Computed values

With LAK on r²SCAN geometries, we obtain for an In atom (bonded to 5 O; to 6 O without the defect; 2.54 Å from the defect) at an O vacancy (charge +2; the missing O was bonded to 2 In and 1 Zn; nearest metals Zn at 2.3 Å, In at 2.5 Å, In at 2.9 Å, Zn at 3.2 Å and In at 3.2 Å) in indium zinc oxide (amorphous, 5 In per 1 Zn) (remark: such values missed their lab check, which had only other elements; a learned potential made the glass; the sign means little, as η is near 1) a ¹¹⁵In quadrupolar coupling constant C_Q of -229 MHz.